Calculated properties

Formula, Symmetry, Case, Functional, Remark, Surface formation energy [J/m²]
WC-type NbN(11-20) surface, "P-6m2, No. 187", 8.8 Å slab, PBE, doubtful: it includes the strain energy of another functional's geometry, 2.90
Fe3Co2Ni, P4/mmm, "(110) surface, 8.1 Å film", PET-OMat-S (machine-learned potential), -, 2.08